compound & case & functional & remark & energy of a shear domain wall (Frenkel-Kontorova model) [eV/nm] & energy of a tensile domain wall (Frenkel-Kontorova model) [eV/nm] & width of a tensile domain wall (Frenkel-Kontorova model) [nm] \\
\hline
α-In₂Se₃-structured In₂Te₃ bilayer, face to face through the fourfold sides, AcBbA BcCaB → AcBbA CaAbC sliding & stacking listed bottom to top, anions in uppercase & optB86b-vdW & not checked against measurements; a layer's own planes slip at some shifts, so it may keep its form only by symmetry; sensitive to the choice of valence shells & 0.622 & 1.148 & 5.68 \\
bilayer of GaSe-type GaInSe2 (Se-Ga-In-Se from the bottom) on GaSe-type GaInSe2 (Se-In-Ga-Se from the bottom) sliding from AbbA BccB to AbbA CaaC stacking & stacking listed bottom to top, anions in uppercase & r2SCAN+rVV10 & not checked against measurements & 0.685 & 1.131 & 6.37 \\
parallel bilayer of GaSe-type AlSe sliding from AbbA BccB to AbbA CaaC stacking & stacking listed bottom to top, anions in uppercase & rev-vdW-DF2 & not checked against measurements; sensitive to the choice of valence shells & 0.636 & 1.030 & 7.06 \\